Crystal & Space group & Case & Method & Remark & Substitutional energy [eV] \\
\hline
ordered Ba$_{0.5}$Sr$_{0.25}$Ca$_{0.25}$Te & P2/m & Sb-on-Te substitution (SbTe) (next to 3 Ba, 2 Ca and 1 Sr), 1 in 16 & DFT-PBEsol & - & 2.4 \\
LaPtSn & P31m & Al-on-Sn substitution (AlSn), 1 in 9 & DFT-PBEsol & - & 0.0 \\
K$_{2}$HfTaO$_{6}$ & Fm$\bar{3}$m & Y-on-K substitution (YK), 1 in 8 & PET-OMat-S (machine-learned potential) & - & -7.1 \\
Hf$_{5}$Ta$_{2}$C$_{7}$ & C2/m & N-on-C substitution (NC) (site 4 of 4), 1 in 21 & BEEF-vdW & doubtful: it includes the strain energy of another functional's geometry & -1.6 \\
1T-TiS$_{2}$ & - & Ru-on-Ti substitution (RuTi), 1 in 9 & DFT-r2SCAN & doubtful: it includes the strain energy of another functional's geometry & 3.8 \\
La6SiGe2Se3 & P-1 & Sb substituting for Ge, 1 in 6 & PET-OMat-S (machine-learned potential) & - & -1.0 \\
Cr & Im-3m & Mn substituting for Cr, 1 in 32 & DFT-PBEsol & doubtful & 0.0 \\
Ca2HgSn & Fm-3m & Ag substituting for Hg, 1 in 8 & DFT-HSE06 & - & 0.6 \\
Au$_{3}$Ag$_{2}$In$_{3}$ & C2/m & Mg-on-In substitution (MgIn) (next to 4 Ag and 6 Au), 1 in 9 & r2SCAN+SOC & doubtful: it includes the strain energy of another functional's geometry & -0.8 \\
SnGeTe2 & - & Sb substituting for Te (5-fold site) in a sheet, 1 in 18 & DFT-PBEsol & - & 0.8 \\
MgZn2-type KAg$_{2}$ & - & Hf-on-K substitution (HfK), 1 in 12 & SCAN+rVV10 & doubtful: it includes the strain energy of another functional's geometry & 2.0 \\
Fe$_{3}$O$_{4}$ & Amm2 & Re-on-Fe substitution (ReFe) (site 1 of 2), 1 in 18 & DFT-HSE06 & doubtful: it includes the strain energy of another functional's geometry & 1.9 \\
Ca$_{2}$Ni$_{3}$GaSi$_{4}$ & C222 & Pd-on-Ni substitution (PdNi) (4-fold site), 1 in 9 & DFT-HSE06 & - & -0.9 \\
tetragonal zircon BiVO4 & I41/amd & Ag substituting for V, 1 in 6 & DFT-PBEsol & - & 11.8 \\
Ti$_{4}$MnCu & P4/mmm & Hf-on-Ti substitution (HfTi) (13-fold site), 1 in 16 & DFT-PBEsol & - & 0.4 \\
anatase TiO$_{2}$ & I4$_{1}$/amd & Rh-on-Ti substitution (RhTi), 1 in 10 & DFT-PBEsol & - & 8.3 \\
Ti$_{4}$Sn$_{2}$CP & P$\bar{3}$m1 & N-on-C substitution (NC), 1 in 4 & PET-OMat-S (machine-learned potential) & - & -1.6 \\
Ta2NbSi2 & P4/mbm & W substituting for Nb, 1 in 6 & DFT (LDA) & doubtful: it includes the strain energy of another functional's geometry & 0.8 \\
Hf$_{3}$NbAl$_{8}$ & Cm & Si-on-Al substitution (SiAl) (site 2 of 4), 1 in 24 & DFT-PBEsol & - & 0.2 \\
Cu$_{2}$CdSiS$_{2}$Te$_{2}$ & C2 & Bi-on-Te substitution (BiTe), 1 in 8 & DFT (LDA) & doubtful: it includes the strain energy of another functional's geometry & 1.3 \\
stannite Cu$_{2}$ZnSnS$_{4}$ & - & Pd-on-Sn substitution (PdSn), 1 in 4 & DFT-HSE06 & doubtful: it includes the strain energy of another functional's geometry & 2.7 \\
rock-salt GaN & - & Sc-on-Ga substitution (ScGa), 1 in 16 & vdW-DF3-opt1 & - & -4.0 \\
HfZrCS & P-3m1 & Te substituting for S, 1 in 8 & DFT-PBEsol & - & 2.8 \\
ordered RhNiAs$_{0.5}$P$_{0.5}$ & P4mm & Bi-on-As substitution (BiAs), 1 in 4 & AM05 & doubtful: it includes the strain energy of another functional's geometry & 2.3 \\
HgInAsSe & R3m & Cd-on-In substitution (CdIn), 1 in 7 & DFT (LDA) & doubtful: it includes the strain energy of another functional's geometry & 0.9 \\
Fe$_{3}$AuO & Cmcm & B-on-O substitution (BO), 1 in 6 & r2SCAN+rVV10 & doubtful: it includes the strain energy of another functional's geometry & 2.9 \\
CaZrTi$_{2}$O$_{7}$ & C2 & F-on-O substitution (FO) (site 3 of 4), 1 in 21 & DFT-r2SCAN & - & 0.6 \\
AsGe$_{2}$Hg$_{2}$P$_{3}$ & C2 & S$_{\mathrm{P}}$ defect (site 2 of 2), sublattice concentration 1/12 & PET-MAD-S 1.6 (machine-learned potential) & - & -0.1 \\
super-Cmcm InSb & - & Zr-on-In substitution (ZrIn) (site 2 of 2), 1 in 12 & DFT-HSE06 & doubtful: it includes the strain energy of another functional's geometry & -0.7 \\
Ca$_{3}$SiO & Imma & Na-on-Ca substitution (NaCa) (11-fold site), 1 in 18 & DFT-PBEsol & - & 1.2 \\
Zr2Ti3NbN6 & P3m1 & Sn substituting for Zr (site 1 of 2), 1 in 8 & DFT-HSE06 & - & 6.7 \\
Ba$_{2}$Pt$_{5}$Au$_{5}$ & Pmmm & Ca-on-Ba substitution (CaBa) (next to 6 Au and 12 Pt), 1 in 4 & DFT-r2SCAN & - & 0.2 \\